Simulation summary

Task: estimate the r2SCAN+rVV10 with HSE06 band edges result for a N-on-Te substitution in Hg2Te3Zn [Cc, monoclinic] (site 4a at 0.12 0.43 0.36).
Answer: (0/1-) CTL above the VBM 0.01 eV and (0/1-) CTL below the CBM 0.65 eV